Computed values

tetragonal HfTiZnAl (P4mm, tetragonal)
functional: r2SCAN meta-GGA
interband part of Im ε(ω) at a photon energy of 0.5 eV: 66
interband part of Im ε(ω) at a photon energy of 0.75 eV: 62
interband part of Im ε(ω) at a photon energy of 1 eV: 37
interband part of Im ε(ω) at a photon energy of 1.25 eV: 26
interband part of Im ε(ω) at a photon energy of 1.5 eV: 22
interband part of Im ε(ω) at a photon energy of 2 eV: 19

monoclinic Sr$_2$GeAsP (P2$_1$/m, monoclinic)
functional: r2SCAN+rVV10
Bader partial charge averaged over Sr sites: 1.42 e
Bader partial charge averaged over Ge sites: -0.20 e
Bader partial charge averaged over As sites: -1.45 e
Bader partial charge averaged over P sites: -1.18 e

Hf2VZn (P4/mmm)
functional: r2SCAN meta-GGA
size of the spin moment per vanadium atom with spin-orbit interaction included: 2.26 μB

M-type YbTaO$_4$
functional: r2SCAN meta-GGA
enthalpy of formation: -3.4 eV atom⁻¹

tetragonal Sr$_2$Pt$_4$Ge$_3$As (P$\bar{4}$m2, tetragonal)
functional: r2SCAN meta-GGA
abs(C$_Q$) for As: 66.3 MHz
highest pure quadrupole resonance frequency of arsenic: 33.2 MHz

tetragonal FeRh$_2$Zn (P4/mmm, tetragonal)
functional: r2SCAN meta-GGA
3d orbital population per Fe atom (occupied states): 6.4
Fe 3d-band center vs. E$_F$ (occupied states): -3.82 eV
4d orbital population per Rh atom (occupied states): 8.6
Rh 4d-band center vs. E$_F$ (occupied states): -2.48 eV
3d orbital population per Zn atom (occupied states): 10
Zn 3d-band center vs. E$_F$ (occupied states): -6.87 eV

Rb4NpPu3S8 (R-3m)
functional: r2SCAN+rVV10 shifted to the HSE06 gap
real part of the refractive index at 589 nm with the electric field perpendicular to c: 2.39
n (E ∥ c, λ = 589 nm): 2.22

Ti2RuPdSb2 (I-42d)
functional: r2SCAN meta-GGA
bulk modulus: 145 GPa

Tl3Ce2PrS6 (C2/m)
functional: r2SCAN+rVV10
electron effective mass m$_n$* (density of states): 7.8 m0
conduction-band effective DOS at 300 K: 5.4e+20 cm^-3
separation between the lowest conduction band and the next one of the same spin: 0.00 eV
separation between E$_c$↑ and E$_c$↓: 0.31 eV
hole density-of-states effective mass: 13 m0
N$_v$ at 300 K: 1.2e+21 cm^-3

trigonal SrRhIrO$_6$ (P312, trigonal)
functional: r2SCAN meta-GGA
elastic stiffness constant C$_{11}$: 206 GPa
elastic stiffness constant C$_{12}$: 116 GPa
elastic stiffness constant C$_{13}$: 69.0 GPa
elastic stiffness constant C$_{33}$: 102 GPa
elastic stiffness constant C$_{44}$: 40.1 GPa
elastic stiffness constant C$_{15}$: -12.5 GPa

tetragonal CsIn$_3$ (I$\bar{4}$m2, tetragonal)
functional: GW (G₀W₀@HSE06)
computed direct band gap: 0.47 eV
VBM quasiparticle weight Z: 0.76
Z$_{CBM}$: 0.76
computed E$_{gap}$ with SO coupling: 0.29 eV
computed smallest direct gap including spin–orbit coupling (SOC): 0.45 eV

YbNiGa (Pnma)
functional: r2SCAN meta-GGA
ρλ figure of merit along the worst transport axis: 21.8 ×10⁻¹⁶ Ω m²

BaSr3Au2 (C2/m)
functional: r2SCAN meta-GGA
elastic stiffness constant C$_{44}$: 7.9 GPa
elastic stiffness constant C$_{55}$: 9.7 GPa
elastic stiffness constant C$_{66}$: 13.8 GPa
elastic stiffness constant C$_{15}$: 0.7 GPa
elastic stiffness constant C$_{25}$: 2.6 GPa
elastic stiffness constant C$_{35}$: 0.2 GPa

SrSnF6 (R-3m)
functional: r2SCAN meta-GGA
closest Sn–F contact distance: 1.97 Å
closest Sr–F contact distance: 2.66 Å

hexagonal Nb$_4$GeB$_2$P (P$\bar{6}$m2, hexagonal)
functional: r2SCAN meta-GGA
closest Nb–B contact distance: 2.26 Å
closest Nb–P contact distance: 2.56 Å
closest Nb–Ge contact distance: 2.72 Å

orthorhombic CaY$_2$CuAu$_2$In$_3$ (Amm2, orthorhombic)
functional: r2SCAN meta-GGA
interband part of Im ε(ω) at a photon energy of 0.5 eV: 26
interband part of Im ε(ω) at a photon energy of 0.75 eV: 27
interband part of Im ε(ω) at a photon energy of 1 eV: 45
interband part of Im ε(ω) at a photon energy of 1.25 eV: 44
interband part of Im ε(ω) at a photon energy of 1.5 eV: 27
interband part of Im ε(ω) at a photon energy of 2 eV: 19